Computed values

r²SCAN run on TaB [Cmcm] finished: average DOS within approximately ±0.2 eV of the Fermi level = 0.201 states/eV per atom, average electron speed at the Fermi level = 6.821 10⁵ m/s
PBEsol run on RuSi [C2/m] finished: average DOS within approximately ±0.2 eV of the Fermi level = 0.942 states/eV per atom, average electron speed at the Fermi level = 3.011 10⁵ m/s, free-carrier plasma energy averaged over all directions = 4.774 eV, orientationally averaged ρλ figure of merit = 8.499 10⁻¹⁶ Ω m²
r²SCAN run on BaRh2B2 [I4/mmm] finished: average DOS within approximately ±0.2 eV of the Fermi level = 0.235 states/eV per atom, free-carrier plasma energy averaged over all directions = 3.083 eV, in-plane Drude plasma frequency = 3.390 eV, intraband plasma energy for polarisation parallel to the c axis = 2.353 eV, orientationally averaged ρλ figure of merit = 29.27 10⁻¹⁶ Ω m², ab-plane ρ × λ = 24.77 10⁻¹⁶ Ω m²
LDA run on HfNbV4 [F-43m] finished: average DOS within approximately ±0.2 eV of the Fermi level = 1.644 states/eV per atom